harmonic transition-state theory on optB88-vdW//rev-vdW-DF2 predicts that the conversion of adsorbed CH3CH(CH3)OH to adsorbed CH3CH(CH2)OH plus adsorbed hydrogen on Ru(0001) covered beforehand by 1.3 hfac per nm² (1.59 nm² cell, hfac: hexafluoroacetylacetonate) (remark: the same calculation in rev-vdW-DF2 missed its lab check on clean surfaces' barriers; any barrier to entering the layer is left out; may be too fast, as any rise to the separated fragments isn't counted) has a log10 of the unblocked reaction probability per gas-surface encounter at 300 °C (no blocking by the layer) of 0.0. harmonic transition-state theory on RPBE//rev-vdW-DF2 gives the reaction MoH2Cp2* → MoH2(cyclo[CCHCHCHCH])(Cp)* + H* on Mo(110) (remark: it probably has a faster way to split) a base-10 logarithm of the reactive sticking coefficient at 300 °C of 0.0. harmonic transition-state theory on r2SCAN+rVV10//rev-vdW-DF2 predicts that the reaction IrCl(CO)3* → IrCl(CO)2* + CO* on Si-terminated IrSi(011) (axes b < a < c) precovered with 7.6 Si per nm² (1.57 nm² cell) (remark: the same calculation in rev-vdW-DF2 missed its lab check on clean surfaces' barriers; only an estimate, as no saddle converged; may be too fast, as any rise to the separated fragments isn't counted) has a base-10 logarithm of the reactive sticking coefficient at 300 °C of 0.0. harmonic transition-state theory on RPBE//rev-vdW-DF2 predicts that the reaction Al(C2H5)3* → Al(C2H5)2* + C2H5* on Al/Sc-terminated Al3Sc(111) precovered with 2.5 (Cp) per nm² (2.03 nm² cell) (remark: any barrier to entering the layer is left out; may be too fast, as any rise to the separated fragments isn't counted) has a log10 of the unblocked reaction probability per gas-surface encounter at 300 °C (no blocking by the layer) of -19.2. harmonic transition-state theory on RPBE//rev-vdW-DF2 predicts that the reaction AlH(CH3)2* → Al(CH3)2* + H* on Al-terminated γ-TiAl(110) precovered with 8.8 Cl per nm² (A = 1.37 nm²) (remark: the layer has a lower arrangement that the search missed; the surface itself rearranges; counts from the reactant's rearranged layer; the top may be too high, as its layer is in a higher form than the reactant's; the search may have missed a lower arrangement of the layer; may include a further rebuilding of the surface; the layer is metastable; any barrier to entering the layer is left out) has a log10 of the unblocked reaction probability per gas-surface encounter at 300 °C (no blocking by the layer) of -5.1. harmonic transition-state theory on rev-vdW-DF2 gives the reaction IrCl3* → IrCl2* + Cl* on Ir(111) precovered with 15.5 Zn per nm² (1.03 nm² cell) (remark: this method missed its lab check on clean surfaces' barriers; may be too fast, as any rise to the separated fragments isn't counted) a base-10 logarithm of the reactive sticking coefficient at 300 °C of 0.0. harmonic transition-state theory on RPBE//rev-vdW-DF2 gives the reaction NiCp2* → Ni(cyclo[CCHCHCHCH])(Cp)* + H* on Ni/Si-terminated NiSi(111) precovered with 5.2 CH3 per nm² (A = 1.54 nm²) (remark: the barrier may be too high, as the path starts above the reactants' lowest state; the layer rearranges into a higher form than its reference, and a lower one may exist; may be too fast, as any rise to the separated fragments isn't counted) a log10 of the unblocked reaction probability per gas-surface encounter at 300 °C (no blocking by the layer) of -29.4. harmonic transition-state theory on RPBE//rev-vdW-DF2 predicts that the reaction Rh(Me-amd)(CO)2* → Rh(Me-amd)(CO)* + CO* on Rh(111) precovered with 23.5 B per nm² (1.57 nm² cell, Me-amd: N,N'-dimethylacetamidinate) (remark: the layer has a lower arrangement that the search missed; the surface itself rearranges; the search may have missed a lower arrangement of the layer; may be too fast, as any rise to the separated fragments isn't counted) has a base-10 logarithm of the reactive sticking coefficient at 300 °C of -17.3. harmonic transition-state theory on RPBE//rev-vdW-DF2 gives the reaction SiH2I2* → SiHI2* + H* on Si-terminated PtSi(011) (axes b < a < c) precovered with 6.3 I per nm² (1.58 nm² cell) a log10 of the unblocked reaction probability per gas-surface encounter at 300 °C (no blocking by the layer) of -35.6. harmonic transition-state theory on rev-vdW-DF2 predicts that the reaction SiH3Cl* → SiH3* + Cl* on Si-terminated TaSi2(10-12) precovered with 7.9 Br per nm² (1.53 nm² cell) (remark: this method missed its lab check on clean surfaces' barriers; the layer has a lower arrangement that the search missed; the surface itself rearranges; the layer rearranges into a higher form than its reference, and a lower one may exist; may include a further rebuilding of the surface) has a log10 of the unblocked reaction probability per gas-surface encounter at 300 °C (no blocking by the layer) of -18.3. harmonic transition-state theory on optB88-vdW//rev-vdW-DF2 predicts that the reaction Al(C2H5)3* → Al(C2H5)2* + C2H5* on the Al/Ir termination of IrAl(110) precovered by C2H5 at 3.9 per nm² (A = 1.02 nm²) (remark: the same calculation in rev-vdW-DF2 missed its lab check on clean surfaces' barriers; may be too fast, as any rise to the separated fragments isn't counted) has a log10 of the unblocked reaction probability per gas-surface encounter at 300 °C (no blocking by the layer) of -0.2. harmonic transition-state theory on RPBE//rev-vdW-DF2 predicts that the reaction Ru(Me-amd)2(CO)2* → Ru(Me-amd)(CO)2* + Me-amd* on Al-terminated RuAl(100) precovered with 4.3 C2H5 per nm² (1.61 nm² cell, Me-amd: N,N'-dimethylacetamidinate) (remark: the barrier may be too high, as the path starts above the reactants' lowest state; only an estimate, as no saddle converged; may be too fast, as any rise to the separated fragments isn't counted) has a log10 of the unblocked reaction probability per gas-surface encounter at 300 °C (no blocking by the layer) of -49.3. harmonic transition-state theory on optB88-vdW//rev-vdW-DF2 predicts that Si2H6* → 2 SiH3* on Si-terminated tetragonal MoSi2(112) with 5.6 I/nm² preadsorbed (A = 1.24 nm²) (remark: the same calculation in rev-vdW-DF2 missed its lab check on clean surfaces' barriers; the barrier may be far too high, as the path may not begin at the reactant's lowest pose; the surface itself rearranges; the layer rearranges into a higher form than its reference, and a lower one may exist; the search may have missed a lower arrangement of the layer) has a log10 of the unblocked reaction probability per gas-surface encounter at 300 °C (no blocking by the layer) of -17.4. harmonic transition-state theory on optB88-vdW//rev-vdW-DF2 predicts that the reaction Cu(Me-amd)* → Cu* + Me-amd* on Al-terminated θ-CuAl2(001) precovered with 2.2 Me-amd per nm² (1.83 nm² cell, Me-amd: N,N'-dimethylacetamidinate) (remark: the same calculation in rev-vdW-DF2 missed its lab check on clean surfaces' barriers; the layer has a lower arrangement that the search missed; the saddle has no imaginary mode on a rigid slab; the surface itself rearranges; any barrier to entering the layer is left out; may be too fast, as any rise to the separated fragments isn't counted) has a log10 of the unblocked reaction probability per gas-surface encounter at 300 °C (no blocking by the layer) of 0.0. harmonic transition-state theory on optB88-vdW//rev-vdW-DF2 gives the HfSi(210) surface reaction Si3H8* → SiH3SiH2SiH2* + H* (Si-terminated slab, cell edges b < c < a) (remark: the same calculation in rev-vdW-DF2 missed its lab check on barriers) a base-10 logarithm of the reactive sticking coefficient at 300 °C of 0.0. harmonic transition-state theory on RPBE//rev-vdW-DF2 predicts that the reaction Ni(iPr-amd)2* → Ni(CH3CH(CH3)NC(CH3)NC(CH3)CH3)(iPr-amd)* + H* on Al/Ni-terminated NiAl(110) precovered with 0.6 iPr-amd per nm² (1.64 nm² cell, iPr-amd: N,N'-diisopropylacetamidinate) (remark: any barrier to entering the layer is left out; may be too fast, as any rise to the separated fragments isn't counted) has a log10 of the unblocked reaction probability per gas-surface encounter at 300 °C (no blocking by the layer) of -39.2.